Simulation summary

Task: estimate the RPBE//r2SCAN+rVV10 result for the etch step (*O)2SiF(OH) + HF(g) + NH3(g) → (*O)2SiF2 + H2O(g) + NH3(g) (HF replacing OH, with NH3 as the proton's relay) on OH-terminated α-quartz SiO2(0001) (geminal silanols, 9.7 OH/nm²) (A_cell = 1.44 nm²) (remark: not checked against measurements).
Answer: reaction energy from separated reactants to separated products -0.08 eV, final-state energy relative to the separated reactants (products still adsorbed) -0.28 eV and energy required to desorb both gaseous products 0.20 eV

Task: estimate the RPBE result for W on Cu's site in CuAl (C2/m) (the 4i Cu site whose nearest neighbor is Al at 2.49 Å, cell with β = 125°) (remark: not checked against measurements).
Answer: formation energy above that of the most favorable W site, at the Cu-rich extreme where the formation energy of a native defect falls to zero 0.00 eV, formation energy above that of the most favorable W site, at the Al-rich extreme where the formation energy of a native defect falls to zero 0.00 eV and defect formation energy relative to the lowest-energy W site, with chemical potentials halfway between their extremes 0.00 eV

Q: What does HSE06 give for the Si-N pair (Si_Hf–N_O) in monoclinic HfO2 (P21/c) (lowest formation energy configuration for each q) (remark: the supercell may bias an open shell's anisotropy; a charge isn't stable at this strain; not checked against measurements)?
A: The formation energy change ΔE_form at the VBM for defect charge +2 and a -1.5% hydrostatic change in cell volume is 29 meV, the E_form(ε_biax = +2%) − E_form(ε_biax = 0), (001) plane, q = +2, EF = EV is -51 meV and the strain-induced shift in formation energy for charge state q = +2 with EF at the valence band maximum, uniaxial stress along [100], ε = +1% is 55 meV.

Task: estimate the HSE06 on r2SCAN+rVV10 geometries result for Pca2_1 ZrO2:(Al,Ce) with 6.25% Al and 3.12% Ce on the cation sublattice and 1.56% charge-compensating V_O on the O sublattice (fully relaxed, single Zr29Al2CeO63 SQS) (remark: not checked against measurements).
Answer: calculated energy gap (counting any defect levels) 3.5 eV

Q: What does r²SCAN give for an O atom (bonded to 3 In and 1 Ga; 3.14 Å from the defect) at an O vacancy holding one H (charge -1; as H on metal; the missing O was bonded to 1 In, 1 Ga and 1 Zn; nearest metals Zn at 1.5 Å, Ga at 1.9 Å, In at 2.2 Å, Zn at 2.7 Å and In at 3.1 Å) in InGaZnO4 (amorphous, low density, 5.24 g/cm³) (remark: such values missed their lab check; a learned potential made the glass; metals trap two of the electrons, and in HSE06 such forms are almost never as stable as charge +1)?
A: The NQCC C_Q for ¹⁷O is -2.16 MHz and the quadrupolar asymmetry is 0.66.

Task: estimate the ωB97M-V//PBE0-D3(BJ) result for the gas-phase reaction Nb(NtBu)H3 → Nb(NtBu)H2 + H (remark: not checked against measurements).
Answer: bond dissociation enthalpy at 298 K 298.3 kJ mol⁻¹, reaction free energy at 298 K and 1 bar 261 kJ mol⁻¹, reaction free energy at 500 K and 1 bar 234 kJ mol⁻¹ and reaction free energy at 700 K and 1 bar 207 kJ mol⁻¹

Q: What does optB88-vdW//rev-vdW-DF2 give for the conversion of adsorbed RuO(CH3)F3 and adsorbed hydrogen into adsorbed RuOF3 and adsorbed CH4 on Ru(0001) (remark: this method puts whole depositions too far uphill)?
A: The reaction energy E_rxn, non-interacting separate adsorbates is -0.15 eV.

Q: What does transition-state theory on optB88-vdW//r2SCAN+rVV10 give for the reaction HfCp(NMe2)3 → Hf(C5H5)(NMe2)2* + NMe2* (HfCp(NMe2)3 = (cyclopentadienyl)tris(dimethylamido)hafnium) at a full inhibitor layer of butanethiol (bound by BuSH → C4H9S* + ½ H2; 6.1 per nm²), less one molecule per cell, on bare Cu(111) (1.48 nm² cell, gas at 10 Pa) (remark: not checked against measurements; a surface atom is drawn up, over an unknown barrier; from a constrained structure, not a true saddle; its electronic state is in doubt; the final products' energy is unknown; with estimated vibrations)?
A: The lg(r_net / s⁻¹) per site, competing pathways excluded, T = 150 °C is -38.9, the lg(r_net / s⁻¹) per site, competing pathways excluded, T = 250 °C is -32.5 and the lg(r_net / s⁻¹) per site, competing pathways excluded, T = 350 °C is -28.2.

Q: What does r2SCAN+rVV10 give for the band of the C-H stretch of CH3 bonded to N (mixed with the antisymmetric C-H stretch of CH3 bonded to N; the 2nd highest in wavenumber of 3 such; 3 modes per cell) at the reacting site after the step N-H* + Hf(NMe2)4 → N-Hf(NMe2)3* + HNMe2 on β-Si3N4(0001) with 6.0 NH2 and 6.0 NH per nm² (1.5 nm² cell) (remark: the product may have lower forms)?
A: The mean length of the bonds involved in the stretch is 1.102 Å, the Cartesian IFC between the bonded atoms in the bond direction is 27.0 eV/Å² and the contrib. of named motion to band is 63 %.

Q: What does r2SCAN+rVV10 give for a vacuum-separated ZrO2 (011) slab containing 8 cation planes and constructed from the non-centrosymmetric orthorhombic structure (space group Pca2_1) (polar axis along c, 3 HF adsorbed on each surface per 38 Å² cell) (remark: not checked against measurements)?
A: The mean Bader charge of the cations in cation layer 1 from the face the polarization points toward is 2.71 e, the mean Bader charge of the cations in cation layer 2 from the face the polarization points toward is 2.69 e, the mean Bader charge of the cations in cation layer 3 from the face the polarization points toward is 2.68 e, the mean Bader charge of the cations in cation layer 4 from the face the polarization points toward is 2.68 e, the mean Bader charge of the cations in cation layer 5 from the face the polarization points toward is 2.68 e and the mean Bader charge of the cations in cation layer 6 from the face the polarization points toward is 2.68 e.

Task: estimate the HSE06-D3(BJ)//r2SCAN+rVV10 with a CCSD(T) cluster correction result for the etch step (*Si)GeHCl2 + HF(g) + H2O(g) → *SiH + GeHCl2F(g) + H2O(g) (HF breaking the last Ge-Si back bond, with H2O as the proton's relay) on Si(111) surface with each topmost Si atom bonded to one H atom (A_cell = 1.15 nm²) (remark: not checked against measurements).
Answer: combined adsorption energy E_ads of both molecules in the pre-reaction complex (negative if favourable) -0.70 eV, reaction energy from separated reactants to separated products 0.18 eV, final-state energy relative to the separated reactants (products still adsorbed) -0.33 eV and energy required to desorb both gaseous products 0.51 eV

Q: What does CCSD(T)//ωB97X-D3(BJ) give for the formation of Ti(SiH2Cl)Cl3 from TiCl4 and SiH2 via gas-phase insertion (remark: the same calculation in ωB97M-V missed its lab check on transition metals' reaction enthalpies)?
A: The reaction enthalpy ΔHr (298 K) is -153.6 kJ mol⁻¹.

Task: estimate the r2SCAN+rVV10 result for NF3 adsorbed on hydroxylated α-Al2O3(0001), with 15.3 bridging OH per nm² (coverage 0.73 per nm², intact).
Answer: energy cost of deforming the surface to its adsorbed geometry 0.00 eV, ΔE_def of the adsorbate 0.00 eV, interaction energy of the strained adsorbate and surface in the distortion/interaction analysis -0.25 eV, nonlocal correlation contribution to the adsorption energy (dispersion) -0.14 eV, change in zero-point vibrational energy on adsorption 0.02 eV and largest harmonic wavenumber of the adsorbed species 1039 cm-1

Task: estimate the r2SCAN+rVV10//rev-vdW-DF2 result for the reaction CH2CHCHCH* → CHCHCHCH* + H* on Mo(110) (remark: not checked against measurements).
Answer: reaction energy E_rxn, non-interacting separate adsorbates -0.67 eV

Task: estimate the ωB97X-D3(BJ) result for the gas-phase reaction Hf(CH3O)3Cp + B(OH)(OSiH3)2 → Hf(OB(OSiH3)2)(CH3O)3 + CpH (second reactant: a molecular model of boron's hydroxyl; surface modeled: silica).
Answer: ΔSr(T = 298 K, P = 1 bar) 5.2 J/(mol K) and zero-point energy difference (products minus reactants) -4.6 kJ mol⁻¹

Q: What does r2SCAN on HSE06 geometries give for Ti-site Cu (Cu_Ti) in anatase (TiO2) (charge -2, spin 1/2, about C2v symmetry, nucleus: Ti with 6 O at 1.86 to 2.01 Å, 3.71 Å from the atom with the most spin, mean of 2 alike) (remark: not checked against measurements)?
A: The nuclear quadrupole coupling constant CQ of ⁴⁷Ti is -13.3 MHz.

Q: What does DD-PBE0 on r2SCAN+rVV10 cells give for MgAl2O4 in the amorphous state (remark: a learned potential made the glass)?
A: The calculated HOMO-LUMO gap, band tails counted is 7.17 eV.

Q: What does RPBE//rev-vdW-DF2 give for OH adlayer on the Al/Rh-terminated RhAl(110) surface (slab cell with a surface area of 1.01 nm²) (remark: not checked against measurements)?
A: The adlayer formation energy per adsorbate at 1.0/nm², with gaseous H2O and H2 as reference states is -0.18 eV and the adlayer formation energy per adsorbate at 4.0/nm², with gaseous H2O and H2 as reference states is -0.26 eV.

Task: estimate the a collision-limit estimate on ωB97M-V//PBE0-D3(BJ) result for the gas-phase reaction Hf(NHMe)4 → Hf(NHMe)3 + NHMe (remark: not checked against measurements).
Answer: upper limit of log10 k∞ (k∞ in s⁻¹) at 200 °C -26.2, upper limit of log10 k∞ (k∞ in s⁻¹) at 300 °C -18.3 and upper limit of log10 k∞ (k∞ in s⁻¹) at 400 °C -12.8

Q: What does ωB97M-V//ωB97X-D3(BJ) give for gaseous RhCp(NMe3) (name: (cyclopentadienyl)(trimethylamine)rhodium) (remark: not checked against measurements)?
A: The ionization energy without geometry relaxation is 5.77 eV and the adiabatic ionization energy is 5.50 eV.

Q: What does transition-state theory on ωB97M(2)//PBE0-D3(BJ) give for the gas-phase reaction Si(tBu)F3 → SiHF3 + Me2C=CH2 (remark: not checked against measurements)?
A: The base-10 logarithm of the high-pressure limiting rate constant (in s⁻¹) at 200 °C is -25.7, the base-10 logarithm of the high-pressure limiting rate constant (in s⁻¹) at 300 °C is -18.9 and the base-10 logarithm of the high-pressure limiting rate constant (in s⁻¹) at 400 °C is -14.1.

Task: estimate the B3LYP-D4/C-PCM result for the aqueous SiH(NH2)2-NHSiH3 + H2O reaction assisted by H3PO4 (Si–N cleavage, cluster model of hydrogen-rich nitride or polysilazane) (plus 3 explicit H2O, etchant conc. 1 M, proceeding associatively) (remark: this method missed its lab check; probably overstates the barrier, as another protonated group would leave first; ωB97M-V's Si-N barriers are far below those from measured etch rates).
Answer: Gibbs free energy at 25 °C of the upper point relative to the lower point (points taken from the ωB97M-V barrier) 52.8 kJ mol⁻¹

Task: estimate the PBE0-D3(BJ) result for the gas-phase reaction Te(NHMe)2 → TeH(NHMe) + HN=CH2 (remark: not checked against measurements).
Answer: ΔrH(298 K) 94.1 kJ mol⁻¹ and reaction entropy change at 298 K, 1 bar 167 J/(mol K)

Q: What does ωB97M-V//ωB97X-D3(BJ) give for gaseous ZnEt2(NHMe2) (name: (dimethylamine)diethylzinc) (remark: the ion is at best metastable)?
A: The Zn 4s AO contribution to the excess-electron MO (fragmented anion) is 28 %, the C 2p AO contribution to the excess-electron MO (fragmented anion) is 13 %, the C 2s AO contribution to the excess-electron MO (fragmented anion) is 7 %, the contribution from outside the free atoms' occupied shells to the added electron's orbital in the fragmented anion is 48 % and the RMS radius of the excess-electron orbital in the fragmented anion is 2.9 Å.

Q: What does r²SCAN give for Te on W's site at the top of the slip by 1/2[1-11] on (110) in W (Im-3m) (remark: not checked against measurements)?
A: The ΔE_seg (site adjacent to the fault plane, nearest position, negative = segregation favored) is -1.386 eV and the change in fault energy per 1% of sites, estimated for a dilute random solid solution is -63.0 mJ/m².

Task: estimate the ωB97M-V//ωB97X-D3(BJ) result for the gas-phase dissociation GeF4(NH3)⁻ (in loosely held pieces) → GeF3(NH3)⁻ (as loosely held pieces) + F (remark: not checked against measurements).
Answer: energy of dissociation at 0 K 2.83 eV

Task: estimate the r²SCAN result for Y-site C (C_Y) in YAG (Y3Al5O12).
Answer: Bader charge on C for defect charge state q = +1 2.36 e, Bader charge on C for defect charge state q = 0 1.64 e, Bader charge on C for defect charge state q = -1 1.13 e, Bader charge on C for defect charge state q = -2 0.52 e and Bader charge on C for defect charge state q = -3 -0.10 e

Task: estimate the r2SCAN on r2SCAN+rVV10 geometries result for a Hf atom (bonded to 4 Cl, and to O of the surface) of intact adsorbed HfCl4 on clean MgO(100) surface (0.71 nm⁻² coverage) (remark: a bond of the surface opens; less sure, as electrons probably drifted into a level that the hole pulls down).
Answer: Bader charge on core-ionised Hf, counting the hole's positive charge 2.41 e and increase in the adsorbate's Bader electron population with the core hole (an overestimate of the charge transfer) 0.32

Task: estimate the r2SCAN+rVV10 result for HNMe2 adsorbed on bare θ-TaN(0001), ending in Ta (molecular adsorption, coverage 1.12 nm⁻²) (remark: the surface is metastable, as it has a lower form).
Answer: Q_Bader(adsorbate), net -0.03 e and ΔΦ_ads -1.24 eV

Q: What does LAK on r2SCAN geometries give for monoclinic β-Ga2O3 (C2/m) with 2.5% of the Ga atoms replaced by Sb (9.5×10²⁰ cm⁻³) (neutral dopant in a periodic supercell, site coordinated by 6 O, undoped r2SCAN lattice parameters, Cs site symmetry, without SOC) (remark: not checked against measurements; the conduction band edge is ill-defined)?
A: The energy shift on doping of the lowest component of the split conduction band minimum is -1.020 eV, the lowest-sublevel spectral weight of the split conduction band minimum (CBM) is 37 %, the doping-induced shift of the second-lowest level of the split conduction band edge is 0.411 eV and the spectral weight of the first excited sublevel of the split conduction band minimum (CBM) is 63 %.

Task: estimate the ωB97M-V/SMD//B3LYP-D4 result for the third transition state in the aqueous cleavage of the Si-O bond of SiF3-OSi(NH2)3 (a cluster model of silicon oxynitride) by HF with H3O⁺ (3 further explicit waters, etchant at 1 mol/L, its parts already together, associative path; at this point: H transfer).
Answer: Si(central)–O(leaving) Wiberg index 0.48, IAO partial charge of the central Si 1.97 e and q_IAO(leaving O) -0.99 e

Task: estimate the ωB97M-V//ωB97X-D3(BJ) result for dissociative electron attachment to gas-phase SnH2I yielding SnH2⁻ + I (remark: not checked against measurements).
Answer: thermodynamic threshold energy at 0 K 0.50 eV